Simulation summary

formula & space group & theory & ΔE$_{f}$ [eV per atom] \\
\hline
tetragonal Cs$_{2}$TeO$_{2}$F$_{4}$ & I4/mmm & DFT-r2SCAN & -2.29 \\